1. amorphous Ta51Zn38La11 oxide: r2SCAN+rVV10 (remark: a learned potential made the glass) mass density 7.212 g/cm^3, elastic modulus 97.6 GPa, average coordination number of the cations 5.45, avg. bond length 2.068 angstrom, per-atom formation energy -2.75 eV/atom
2. amorphous Sb25Ge23Te42Se10: r2SCAN+rVV10 (remark: a learned potential made the glass) mass density 5.626 g/cm^3, elastic modulus 24.6 GPa, average CN 2.84, avg. bond length 2.777 angstrom, per-atom formation energy 0.00322 eV/atom
3. amorphous 70GeO2·30SiO2: r2SCAN+rVV10 (remark: a learned potential made the glass) mass density 3.345 g/cm^3, elastic modulus 53.4 GPa, average coordination number of the cations 4.04, avg. bond length 1.714 angstrom, per-atom formation energy -2.08 eV/atom
4. amorphous Ge17As10Te73: r2SCAN+rVV10 (remark: a learned potential made the glass) mass density 5.394 g/cm^3, elastic modulus 18.6 GPa, average CN 2.49, avg. bond length 2.687 angstrom, per-atom formation energy 0.0874 eV/atom
5. amorphous 21.2In2O3·35.2MgO·27.9SnO2·15.8HfO2: r2SCAN+rVV10 (remark: a learned potential made the glass) mass density 6.429 g/cm^3, elastic modulus 126 GPa, average coordination number of the cations 5.63, avg. bond length 2.101 angstrom, per-atom formation energy -2.33 eV/atom
6. amorphous As6Sb8Te86: r2SCAN+rVV10 (remark: a learned potential made the glass) mass density 5.739 g/cm^3, elastic modulus 19.3 GPa, average CN 2.37, avg. bond length 2.828 angstrom, per-atom formation energy 0.0975 eV/atom
7. amorphous 90.1TiO2·9.9Nb2O5: r2SCAN+rVV10 (remark: a learned potential made the glass) mass density 4.126 g/cm^3, elastic modulus 121 GPa, average coordination number of the cations 5.69, avg. bond length 1.945 angstrom, per-atom formation energy -3.20 eV/atom
8. amorphous Ti87Pb13 oxide: r2SCAN+rVV10 (remark: a learned potential made the glass) mass density 4.687 g/cm^3, elastic modulus 102 GPa, average coordination number of the cations 5.72, avg. bond length 2.042 angstrom, per-atom formation energy -3.13 eV/atom
9. amorphous Ge9Sb55Te8Se28: r2SCAN+rVV10 (remark: a learned potential made the glass) mass density 5.627 g/cm^3, elastic modulus 26.4 GPa, average CN 2.84, avg. bond length 2.746 angstrom, per-atom formation energy -0.0216 eV/atom
10. amorphous 50Lu2O3·39La2O3·11Al2O3: r2SCAN+rVV10 (remark: a learned potential made the glass) mass density 7.408 g/cm^3, elastic modulus 108 GPa, average coordination number of the cations 5.97, avg. bond length 2.294 angstrom, per-atom formation energy -3.66 eV/atom
11. amorphous 83ZrO2·12HfO2·5SiO2: r2SCAN+rVV10 (remark: a learned potential made the glass) mass density 5.955 g/cm^3, elastic modulus 151 GPa, average coordination number of the cations 6.54, avg. bond length 2.118 angstrom, per-atom formation energy -3.63 eV/atom
12. amorphous 40.4Bi2O3·35.1Ga2O3·24.6TeO2: r2SCAN+rVV10 (remark: a learned potential made the glass) mass density 6.802 g/cm^3, elastic modulus 52.5 GPa, average coordination number of the cations 4.75, avg. bond length 2.102 angstrom, per-atom formation energy -1.54 eV/atom
13. amorphous Si26As14Ge12Te48: r2SCAN+rVV10 (remark: a learned potential made the glass) mass density 4.573 g/cm^3, elastic modulus 22.8 GPa, average CN 2.89, avg. bond length 2.537 angstrom, per-atom formation energy 0.0539 eV/atom
14. amorphous 39.6HfO2·29.2SiO2·27.1ZrO2·4.2Ta2O5: r2SCAN+rVV10 (remark: a learned potential made the glass) mass density 6.106 g/cm^3, elastic modulus 105 GPa, average coordination number of the cations 5.56, avg. bond length 1.996 angstrom, per-atom formation energy -3.40 eV/atom
15. amorphous 42.1In2O3·33.3Ga2O3·24.6SnO2: r2SCAN+rVV10 (remark: a learned potential made the glass) mass density 6.340 g/cm^3, elastic modulus 111 GPa, average coordination number of the cations 5.30, avg. bond length 2.057 angstrom, per-atom formation energy -1.86 eV/atom
16. amorphous 75TiO2·13.1Ta2O5·11.9Nb2O5: r2SCAN+rVV10 (remark: a learned potential made the glass) mass density 5.061 g/cm^3, elastic modulus 107 GPa, average coordination number of the cations 5.55, avg. bond length 1.939 angstrom, per-atom formation energy -3.15 eV/atom
17. amorphous 87ZrO2·13Y2O3: r2SCAN+rVV10 (remark: a learned potential made the glass) mass density 5.353 g/cm^3, elastic modulus 130 GPa, average coordination number of the cations 6.48, avg. bond length 2.171 angstrom, per-atom formation energy -3.71 eV/atom
18. amorphous Sn64In17Si10W9 oxide: r2SCAN+rVV10 (remark: a learned potential made the glass) mass density 6.332 g/cm^3, elastic modulus 110 GPa, average coordination number of the cations 5.58, avg. bond length 2.031 angstrom, per-atom formation energy -1.91 eV/atom
19. amorphous 91.9GeO2·5.4Al2O3·2.7La2O3: r2SCAN+rVV10 (remark: a learned potential made the glass) mass density 3.909 g/cm^3, elastic modulus 52.7 GPa, average coordination number of the cations 4.29, avg. bond length 1.828 angstrom, per-atom formation energy -1.93 eV/atom
20. amorphous Fe83Si7B10: r2SCAN meta-GGA (remark: a learned potential made the glass) mass density 7.274 g/cm^3, average CN 12.5, avg. bond length 2.534 angstrom, per-atom formation energy 0.0245 eV/atom
21. amorphous Hf67Al21Ta12 oxide: r2SCAN+rVV10 (remark: a learned potential made the glass) mass density 8.328 g/cm^3, elastic modulus 142 GPa, average coordination number of the cations 6.02, avg. bond length 2.046 angstrom, per-atom formation energy -3.53 eV/atom
22. amorphous Co51Fe21Si16B12: r2SCAN meta-GGA (remark: a learned potential made the glass) mass density 7.523 g/cm^3, average CN 12.2, avg. bond length 2.462 angstrom, per-atom formation energy -0.0925 eV/atom
23. amorphous W62N23P15: r2SCAN meta-GGA (remark: a learned potential made the glass) mass density 14.54 g/cm^3, average CN 9.54, avg. bond length 2.653 angstrom, per-atom formation energy 0.0295 eV/atom
24. amorphous Mg0.52Si0.38Ta0.1O1.311N0.146: a learned potential mass density 3.531 g/cm^3, number density 81.14 atoms/nm³, average coordination number of the cations 4.617
25. amorphous 23.1Al2O3·39.5HfO2·12.9La2O3·24.5MgO: r2SCAN+rVV10 (remark: a learned potential made the glass) mass density 6.011 g/cm^3, elastic modulus 127 GPa, average coordination number of the cations 5.54, avg. bond length 2.104 angstrom, per-atom formation energy -3.45 eV/atom
26. amorphous 80ZnO·11.1In2O3·8.9SnO2: r2SCAN+rVV10 (remark: a learned potential made the glass) mass density 6.042 g/cm^3, elastic modulus 94.7 GPa, average coordination number of the cations 4.56, avg. bond length 2.033 angstrom, per-atom formation energy -1.62 eV/atom
27. amorphous Co50Fe21Al17Nb12: r2SCAN meta-GGA (remark: a learned potential made the glass) mass density 7.561 g/cm^3, average CN 12.5, avg. bond length 2.613 angstrom, per-atom formation energy -0.0325 eV/atom
28. amorphous Co71B20P9: r2SCAN meta-GGA (remark: a learned potential made the glass) mass density 8.009 g/cm^3, average CN 11.8, avg. bond length 2.384 angstrom, per-atom formation energy -0.0628 eV/atom
29. amorphous 64.9ZnO·27In2O3·8.1Ga2O3: r2SCAN+rVV10 (remark: a learned potential made the glass) mass density 6.150 g/cm^3, elastic modulus 102 GPa, average coordination number of the cations 4.76, avg. bond length 2.055 angstrom, per-atom formation energy -1.70 eV/atom
30. amorphous 85Al2O3·15La2O3: r2SCAN+rVV10 (remark: a learned potential made the glass) mass density 3.779 g/cm^3, elastic modulus 127 GPa, average coordination number of the cations 4.84, avg. bond length 1.954 angstrom, per-atom formation energy -3.32 eV/atom
31. amorphous 65Ta2O5·35La2O3: r2SCAN+rVV10 (remark: a learned potential made the glass) mass density 7.207 g/cm^3, elastic modulus 78.8 GPa, average coordination number of the cations 6.24, avg. bond length 2.193 angstrom, per-atom formation energy -3.31 eV/atom
32. amorphous As40Se60: r2SCAN+rVV10 (remark: a learned potential made the glass) mass density 4.395 g/cm^3, elastic modulus 15.1 GPa, per-atom formation energy -0.0329 eV/atom